First-principles data

Task: estimate the PBEsol ΔSCF on r2SCAN+rVV10 geometries result for a C atom (in C4H10AlO2; bonded to 3 H and C; one of 2 alike) of the adsorbed product of the step O-AlMe(OiPr)* + H2O2 → O-Al(OMe)(OiPr)* + H2O (earlier: AlMe2(OiPr) monomer binds at O-H and loses Me as CH4) on hydroxylated α-Al2O3(0001) (15.3 bridging OH/nm²) (at a coverage of 0.73/nm²) (remark: its lab check passed, but had no case like this; the product may have lower forms).
Answer: C 1s BE (vs. E_vac of the adsorbate-free surface, one-point calibration to experiment) 288.91 eV

Q: What does PBEsol ΔSCF on r2SCAN+rVV10 geometries give for a C atom (bonded to 3 H and C) of intact adsorbed Si(nPr)(OMe)3 on Ru(0001) (clean surface) (at a coverage of 0.63/nm²) (remark: its lab check passed, but had no case like this)?
A: The C 1s binding energy (referenced to the Fermi level, calibrated to one measured line) is 284.38 eV.

Q: What does r2SCAN ΔSCF on r2SCAN+rVV10 geometries give for a C atom (in C2H7O3Si; bonded to 3 H and Si; one of 2 alike) of the adsorbed product of the step O-SiHMe2* + O3 → O-SiMe2(OOOH)* (earlier: SiH2Me2 binds at O-H and loses H as H2) on α-cristobalite SiO2(101) with 4.9 single silanols per nm² (coverage 0.61 per nm²) (remark: its lab check passed, but had no case like this; the product may have lower forms)?
A: The C 1s BE (vs. E_vac of the adsorbate-free surface, one-point calibration to experiment) is 289.72 eV.

Task: estimate the PBEsol ΔSCF on r2SCAN+rVV10 geometries result for a C atom (bonded to O and 3 C; one of 4 alike) of intact adsorbed Hf(OtBu)4 on Cu(111) (clean surface) (at a coverage of 0.67/nm²) (remark: its lab check passed, but had no case like this; a charge-transfer final state, so the main line may lie higher).
Answer: C 1s binding energy (referenced to the Fermi level, calibrated to one measured line) 286.72 eV

Task: estimate the HSE06 ΔSCF on r2SCAN+rVV10 geometries result for a C atom (bonded to 2 H, C and Al; C-C 1.54 Å, C-Al 1.96 Å) of intact adsorbed AlEt3 on F-terminated amorphous HfO2 (6.7 F nm⁻²) (at a coverage of 0.84/nm²) (remark: its lab check passed, but had no case like this; one small patch, and a learned potential made the glass; the surface is metastable, as it has a lower form).
Answer: C 1s BE (vs. E_vac of the adsorbate-free surface, one-point calibration to experiment) 288.51 eV

Q: What does PBEsol ΔSCF on r2SCAN+rVV10 geometries give for a C atom (in C4H9O; bonded to 3 H and C; one of 3 alike) of the adsorbed product of the step OH* + tBuOH → OtBu* + H2O on TiO2(001) (anatase, hydroxylated, terminal OH at 4.7 nm⁻²) (at a coverage of 0.78/nm²) (remark: the real surface's full reconstruction is left out; the product may have lower forms)?
A: The C 1s BE (vs. E_vac of the adsorbate-free surface, one-point calibration to experiment) is 289.84 eV.

Q: What does r2SCAN ΔSCF on r2SCAN+rVV10 geometries give for a C atom (bonded to 2 H, C and S) of intact adsorbed EtSH on bare Pt(111) (coverage 0.94 per nm²) (remark: its lab check passed, but had no case like this)?
A: The C 1s binding energy (referenced to the Fermi level, calibrated to one measured line) is 284.89 eV.

Q: What does PBEsol ΔSCF on r2SCAN+rVV10 geometries give for a C atom (bonded to H, 2 C and Co; one of 5 alike) of intact adsorbed CoCp(CO)2 on Co(0001) (clean surface) (at a coverage of 1.19/nm²) (remark: its lab check passed, but had no case like this)?
A: The C 1s binding energy (referenced to the Fermi level, calibrated to one measured line) is 284.51 eV.

Task: estimate the PBEsol ΔSCF on r2SCAN+rVV10 geometries result for a C atom (in C4H10Ga; bonded to 2 H, C and Ga; one of 2 alike) of reacted GaEt3 (split into C4H10Ga (on O) and C2H5CuO (with CuO from the slab, with no bond to the surface)) on bare Cu2O(111) (coverage 0.81 per nm²) (remark: its lab check passed, but had no case like this; another termination may be more stable; the surface is metastable, as it has a lower form; includes a rearrangement of the slab; other products may be lower).
Answer: C 1s BE (vs. E_vac of the adsorbate-free surface, one-point calibration to experiment) 288.90 eV

Task: estimate the PBEsol ΔSCF on r2SCAN+rVV10 geometries result for a C atom (in C5H7O2, which has no bond to the surface; bonded to H and 2 C) of reacted acetylacetone (enol) (split into C5H7O2 (with no bond to the surface) and H (on O)) on MgO(111) (hydroxylated, bridging OH: 13.1 nm⁻²) (at a coverage of 1.09/nm²) (remark: other products may be lower).
Answer: C 1s BE (vs. E_vac of the adsorbate-free surface, one-point calibration to experiment) 287.55 eV

Q: What does r2SCAN ΔSCF on r2SCAN+rVV10 geometries give for a C atom (bonded to 3 H and C; one of 4 alike) of intact adsorbed Hf(NEtMe)4 on amorphous InGaZnO4 bearing 6.9 OH groups per square nanometer (at a coverage of 0.43/nm²) (remark: its lab check passed, but had no case like this; one small patch, and a learned potential made the glass; the surface is metastable, as it has a lower form; at best metastable, as a reacted form is lower)?
A: The C 1s BE (vs. E_vac of the adsorbate-free surface, one-point calibration to experiment) is 289.80 eV.

Q: What does RPBE ΔSCF on r2SCAN+rVV10 geometries give for a C atom (in C5H14NSi; bonded to 2 H and N, and to 3 Ti of the surface) of reacted SiMe3(NMe2) (split into C5H14NSi (on Ti) and H (on Ti)) on Ti(0001) (clean surface) (at a coverage of 0.84/nm²) (remark: its lab check passed, but had no case like this; other products may be lower)?
A: The C 1s binding energy (referenced to the Fermi level, calibrated to one measured line) is 285.08 eV.

Q: What does r2SCAN ΔSCF on r2SCAN+rVV10 geometries give for a C atom (in C8H13Pt; bonded to 3 H and C) of reacted Pt(MeCp)Me3 (split into C8H13Pt (on Ge and Si) and CH3 (on Si)) on p(2×2) asymmetric-dimer phase of clean Si0.5Ge0.5(100) (at a coverage of 0.82/nm²) (remark: its lab check passed, but had no case like this; one random arrangement of the alloy; other products may be lower)?
A: The C 1s BE (vs. E_vac of the adsorbate-free surface, one-point calibration to experiment) is 290.29 eV.

Q: What does r2SCAN ΔSCF on r2SCAN+rVV10 geometries give for a C atom (in CO; bonded to O, and to 2 Si of the surface) of reacted CO (inserted into a surface Si-Si bond) on bare Si(111), with adatoms and rest atoms (2×2) (coverage 0.65 per nm²) (remark: the real surface's full reconstruction is left out; other products may be lower; less sure, as electrons probably drifted into a level that the hole pulls down)?
A: The C 1s BE (vs. E_vac of the adsorbate-free surface, one-point calibration to experiment) is 290.41 eV.

Task: estimate the HSE06 ΔSCF on r2SCAN+rVV10 geometries result for a C atom (in a molecule with no bond to the surface; bonded to 2 H, C and Ru; one of 2 alike) of intact adsorbed (2,4-dimethylpentadienyl)(ethylcyclopentadienyl)ruthenium on β-Si3N4 (0001) facet functionalized with NH2 at 6.0/nm² and NH at 6.0/nm² (at a coverage of 0.67/nm²) (remark: its lab check passed, but had no case like this).
Answer: C 1s BE (vs. E_vac of the adsorbate-free surface, one-point calibration to experiment) 288.39 eV

Q: What does PBEsol ΔSCF on r2SCAN+rVV10 geometries give for a C atom (in C6H15InN; bonded to 2 H and 2 C) of the adsorbed product of the step O-H* + InMe2(dmp) → O-InMe(dmp)* + CH4 (dmp = 3-dimethylaminopropyl) on hydroxylated wz-ZnO(0001) (5.6 μ-OH nm⁻²) (at a coverage of 0.92/nm²) (remark: its lab check passed, but had no case like this; the slab has an unscreened polarization field; the slab's own field lowers the top's lines by roughly 0.2 eV against the substrate's; the product may have lower forms)?
A: The C 1s BE (vs. E_vac of the adsorbate-free surface, one-point calibration to experiment) is 288.33 eV.

Task: estimate the r2SCAN ΔSCF on r2SCAN+rVV10 geometries result for a C atom (in C4H10Al; bonded to 2 H, C and Al; one of 2 alike) of reacted AlEt3 (split into C4H10Al (on Ge) and C2H5 (on Ge)) on bare (100)-oriented germanium surface with asymmetric dimers in a primitive (2×2) pattern (at a coverage of 0.78/nm²) (remark: its lab check passed, but had no case like this; other products may be lower).
Answer: C 1s BE (vs. E_vac of the adsorbate-free surface, one-point calibration to experiment) 288.39 eV

Task: estimate the HSE06 ΔSCF on r2SCAN+rVV10 geometries result for a C atom (in C6H18N3Zr; bonded to 3 H and N; one of 6 alike) of the adsorbed product of the step O-H* + Zr(NMe2)4 → O-Zr(NMe2)3* + HNMe2 on hydroxylated monoclinic ZrO2(001), with 7.5 bridging OH per nm² (coverage 0.93 per nm²) (remark: its lab check passed, but had no case like this; the product may have lower forms).
Answer: C 1s BE (vs. E_vac of the adsorbate-free surface, one-point calibration to experiment) 290.48 eV

Task: estimate the PBEsol ΔSCF on r2SCAN+rVV10 geometries result for a C atom (in C8H13Pt; bonded to H, 2 C and Pt; one of 4 alike) of the adsorbed product of the step Pt(MeCp)Me3 → Pt(MeCp)Me2* + Me* on Rh(111) (clean surface) (at a coverage of 1.01/nm²) (remark: its lab check passed, but had no case like this; the product may have lower forms; a charge-transfer final state, so the main line may lie higher).
Answer: C 1s binding energy (referenced to the Fermi level, calibrated to one measured line) 284.23 eV